Calculations on TaNbPt10 (C2/m) with WC (remark: doubtful: it includes the strain energy of another functional's geometry) yield an enthalpy of mixing ΔH_mix from the Cmmm end members NbPt5 and TaPt5 of 0.038 meV atom⁻¹.
Calculations on CuAg2SnTe4 (I-42m) with r2SCAN+rVV10 yield a volume per atom of 30.3 Å3/atom.
With HSE, we obtain for NiAs-type IrSn an electronic density of states near the Fermi level (within about 0.4 eV) of 0.324 states/eV per atom.
Calculations on RbNa2AgSO (Pmn21) with DFT-LDA yield a ΔH_f of -1.02 eV per atom.
Calculations on SrGaN (P4/nmm) (-2% uniaxial strain along [100]) with rev-vdW-DF2 yield an electronic density of states near the Fermi level (within about 0.2 eV) of 0.172 states/eV per atom, an E_strain of 2.201 meV atom⁻¹ and a uniaxial stress (tension positive) of -1.885 GPa.
Calculations on MgPt2In (P4/mmm) with HSE yield a C33 of 223.9 GPa, a C44 of 75.23 GPa, a Hill-averaged Poisson ratio of 0.314, a longitudinal wave velocity of the polycrystalline aggregate of 4.230 km s⁻¹, a polycrystalline shear wave velocity of 2.201 km s⁻¹ and an elastic-constant Debye temperature T_D of 288.2 K.
Calculations on Ti2FeIr2PdAl2 (P-4m2) with GGA-PBEsol yield a min. optical phonon freq. at Γ (imag. as negative) of 97.77 cm⁻¹.
With r2SCAN+D3(BJ), we obtain for AuPS2 (Pm) (-1% biaxial strain in the (100) plane) a min. optical phonon freq. at Γ (imag. as negative) of 102.3 cm⁻¹.
Calculations on LaCu2In3 (P6/mmm) with r²SCAN yield a C33 of 142.1 GPa, a C44 of 48.15 GPa, a Hill-averaged Poisson ratio of 0.274, a longitudinal wave velocity of the polycrystalline aggregate of 4.115 km s⁻¹, a polycrystalline shear wave velocity of 2.297 km s⁻¹ and an elastic-constant Debye temperature T_D of 274.4 K.
With r2SCAN+rVV10, we obtain for HgAl2Se2Te2 (C2) (remark: doubtful) a conduction-band effective mass of 0.21 m0.
With r²SCAN, we obtain for Na2La2Se3S (Cm) (remark: doubtful) a conduction-band effective mass of 0.63 m0.
Calculations on TiZn2Si (P4/mmm) with GGA-PBEsol yield a theoretical E_gap of 0.00 eV.